Computed values

When the F-decorated O vacancy close to the interface of HfSiO4 on Si(001) (d = 0.4 Å from interface 1 (upper Si(001)/a-HfSiO4 interface) into amorphous HfSiO4) is calculated with r²SCAN (remark: one site in one model; shallow levels aren't counted), the stable defect charge state q from VBM to CBM of Si is 1 e.
When Hf on Si's site near the interface of Si4O5N2 on Si(001) (1.7 Å into the amorphous Si4O5N2 from interface 2, at a site bonded to 1 N + 3 O) is calculated with HISS (remark: one site in one model; shallow levels aren't counted), the stable defect charge state q from VBM to CBM of Si is 0.00 e.
When a Si dangling bond (backed by two O and one Si) with added OH near the interface of SiO2 on Si(111) (1.4 Å into the amorphous SiO2 from interface 1) is calculated with r²SCAN (remark: one site in one model; shallow levels aren't counted; a lower structure may be missing), the stable defect charge state q from VBM to CBM of Si is 0.00 e.
We ran HISS on substitutional As on a threefold-coordinated Si site with three Si neighbors near the HfO2/Si(001) interface (at a depth of 0.6 Å in Si, measured from interface 1 between its upper (001) face and HfO2) (remark: one site in one model; shallow levels aren't counted) and found that its stable defect charge state q from VBM to CBM of Si is 0.00 e.
We ran HISS on H interstitial near the Si3N4–Si(111) interface (0.3 Å from interface 1 into the Si, q = +1: bonded to 1 N, q = -1: bonded to 1 Si) (remark: one site in one model; shallow levels aren't counted; its depth differs with its charge) and found that its stable defect charge state q from VBM to CBM of Si is 1 e.
When an O vacancy with added F near the interface of Hf0.5Zr0.5O2/SiO2 on Si(001) (0.1 Å into the amorphous Hf0.5Zr0.5O2 from interface 2, the first interface of SiO2 with Hf0.5Zr0.5O2) is calculated with r²SCAN (remark: one site in one model; shallow levels aren't counted), the stable defect charge state q from VBM to CBM of Si is 1 e.